monoclinic copper scandium aluminum oxide CuScAlO4 in P2/c
functional: r2SCAN meta-GGA
largest atomic moment: 0.67 μB
magnetisation: 0.00 T
lead of parallel spins over the best other order: -3.1 meV per magnetic atom

NiPd2 in I4/mmm
functional: r2SCAN meta-GGA
largest atomic moment: 1.08 μB
magnetisation: 0.46 T
size of the spin polarisation at Fermi level: 73 %
lead of parallel spins over the best other order: 27 meV per magnetic atom

trigonal gallium iridium oxide Ga2IrO6 in P312
functional: r2SCAN meta-GGA
largest atomic moment: 0.96 μB
magnetisation: 0.00 T
lead of parallel spins over the best other order: -125.6 meV per magnetic atom

Fe3ScO6 in C2/c
functional: r²SCANh
largest atomic moment: 3.93 μB
magnetisation: 0.00 T
lead of parallel spins over the best other order: -245 meV per magnetic atom

hexagonal Fe6Ge2Si in P-62m
functional: r2SCAN meta-GGA
largest atomic moment: 2.64 μB
magnetisation: 1.40 T
size of the spin polarisation at Fermi level: 52 %
lead of parallel spins over the best other order: 50 meV per magnetic atom

tetragonal Fe-Co-Be-Al compound Fe4CoBe20Al5 in I-4
functional: DFT (PBEsol)
remark: the magnetic order is undecided
largest atomic moment: 0.56 μB
magnetisation: 0.11 T
size of the spin polarisation at Fermi level: 47 %
lead of parallel spins over the best other order: 2 meV per magnetic atom

tetragonal barium molybdenum nitride Ba2MoN2 in I4/m
functional: r2SCAN meta-GGA
remark: the magnetic order is undecided
largest atomic moment: 0.08 μB
magnetisation: 0.05 T
size of the spin polarisation at Fermi level: 23 %

orthorhombic Sr-Ni-Ag compound SrNiAg in Cmcm
functional: r2SCAN meta-GGA
remark: the magnetic order is undecided
largest atomic moment: 0.43 μB
magnetisation: 0.00 T
size of the spin polarisation at Fermi level: 0.00 %
lead of parallel spins over the best other order: -1 meV per magnetic atom

monoclinic molybdenum manganese carbide Mo3MnC2 in Pc
functional: r2SCAN meta-GGA
largest atomic moment: 2.90 μB
magnetisation: 0.00 T
size of the spin polarisation at Fermi level: 0.00 %
lead of parallel spins over the best other order: -39 meV per magnetic atom

Mn3Pd in P4/mmm
functional: r2SCAN meta-GGA
largest atomic moment: 3.96 μB
magnetisation: 0.00 T
size of the spin polarisation at Fermi level: 0.00 %
lead of parallel spins over the best other order: -230 meV per magnetic atom

LaNiInRuO6 in P21
functional: r²SCAN+U
largest atomic moment: 1.65 μB
magnetisation: 0.00 T
lead of parallel spins over the best other order: -38 meV per magnetic atom

monoclinic MnGeS3 in P21
functional: r²SCAN+rVV10
largest atomic moment: 4.08 μB
magnetisation: 0.00 T
lead of parallel spins over the best other order: -108 meV per magnetic atom

monoclinic barium cobalt gallium nitride BaCoGaN2 in P21
functional: r2SCAN meta-GGA
largest atomic moment: 1.57 μB
magnetisation: 0.00 T
lead of parallel spins over the best other order: -29 meV per magnetic atom

hexagonal lanthanum vanadium oxide LaV3O6 in P63
functional: r²SCAN+U
remark: the magnetic order is undecided
largest atomic moment: 1.54 μB
magnetisation: 0.00 T
lead of parallel spins over the best other order: -12 meV per magnetic atom

tetragonal molybdenum silver carbide Mo6AgC in I4mm
functional: r2SCAN meta-GGA
remark: the magnetic order is undecided
largest atomic moment: 0.14 μB
magnetisation: 0.01 T
size of the spin polarisation at Fermi level: 2 %
lead of parallel spins over the best other order: 1 meV per magnetic atom

tetragonal vanadium cobalt hydride V7Co5H10 in P4/mmm
functional: r2SCAN meta-GGA
largest atomic moment: 1.99 μB
magnetisation: 0.69 T
size of the spin polarisation at Fermi level: 11 %

YCrNbO6 in P2/c
functional: r²SCAN+U
remark: the magnetic order is undecided
largest atomic moment: 2.43 μB
magnetisation: 0.23 T
lead of parallel spins over the best other order: 0.0 meV per magnetic atom

MgCoAl in Imma
functional: DFT (PBEsol)
remark: the magnetic order is undecided
largest atomic moment: 0.76 μB
magnetisation: 0.00 T
size of the spin polarisation at Fermi level: 0.00 %
lead of parallel spins over the best other order: -2 meV per magnetic atom

cubic barium bismuth iron oxide Ba2BiFeO6 in Fm-3m
functional: r²SCAN+U
largest atomic moment: 3.93 μB
magnetisation: 0.00 T
lead of parallel spins over the best other order: -126.8 meV per magnetic atom

orthorhombic manganese iron fluoride MnFe2F8 in Cmmm
functional: r²SCAN+U
largest atomic moment: 4.07 μB
magnetisation: 0.00 T
lead of parallel spins over the best other order: -107 meV per magnetic atom

orthorhombic CaVO3 in Pnma
functional: r²SCAN+U
largest atomic moment: 0.75 μB
magnetisation: 0.00 T
lead of parallel spins over the best other order: -35 meV per magnetic atom

orthorhombic cobalt aluminum silicide Co5AlSi2 in Immm
functional: DFT (PBEsol)
largest atomic moment: 1.09 μB
magnetisation: 0.49 T
size of the spin polarisation at Fermi level: 12 %
lead of parallel spins over the best other order: 7 meV per magnetic atom

MnCoGe2 in Pmn21
functional: r2SCAN meta-GGA
remark: the magnetic order is undecided
largest atomic moment: 3.84 μB
magnetisation: 0.76 T
size of the spin polarisation at Fermi level: 55 %
lead of parallel spins over the best other order: 0.0 meV per magnetic atom

rhombohedral Ti-Fe-Ru-Al compound Ti4Fe2Ru7Al in R-3m
functional: r2SCAN meta-GGA
largest atomic moment: 3.32 μB
magnetisation: 0.00 T
size of the spin polarisation at Fermi level: 0.00 %
lead of parallel spins over the best other order: -15 meV per magnetic atom

monoclinic yttrium cobalt manganese oxide YCoMnO5 in P21/c
functional: r²SCAN+U
largest atomic moment: 2.54 μB
magnetisation: 0.00 T
lead of parallel spins over the best other order: -21 meV per magnetic atom

orthorhombic nickel iridium oxide Ni3IrO5 in Pmn21
functional: r²SCAN+U
largest atomic moment: 1.67 μB
lead of parallel spins over the best other order: -95 meV per magnetic atom

NbWMn4AlSi in R3m
functional: r²SCAN+rVV10
largest atomic moment: 1.28 μB
magnetisation: 0.23 T
size of the spin polarisation at Fermi level: 99 %
lead of parallel spins over the best other order: 11 meV per magnetic atom

orthorhombic copper chromium selenide CuCr3Se5 in Pna21
functional: r2SCAN meta-GGA
remark: the magnetic order is undecided
largest atomic moment: 3.03 μB
magnetisation: 0.59 T
size of the spin polarisation at Fermi level: 99 %
lead of parallel spins over the best other order: 0.5 meV per magnetic atom

orthorhombic Co-Ni compound Co2Ni in Pnma
functional: r2SCAN meta-GGA
largest atomic moment: 1.96 μB
magnetisation: 1.60 T
size of the spin polarisation at Fermi level: 60 %
lead of parallel spins over the best other order: 141 meV per magnetic atom

orthorhombic nickel gallium oxide NiGaO3 in Ibca
functional: r²SCAN+U
largest atomic moment: 1.05 μB
lead of parallel spins over the best other order: 3 meV per magnetic atom

trigonal Cu3Fe3Sc5CrO15 in P31m
functional: r²SCAN+U
remark: the magnetic order is undecided
largest atomic moment: 3.83 μB
magnetisation: 0.07 T
lead of parallel spins over the best other order: -186 meV per magnetic atom

LaTh3Cr8Si8 in P4/mmm
functional: r2SCAN meta-GGA
largest atomic moment: 3.02 μB
magnetisation: 0.00 T
size of the spin polarisation at Fermi level: 0.00 %
lead of parallel spins over the best other order: -345 meV per magnetic atom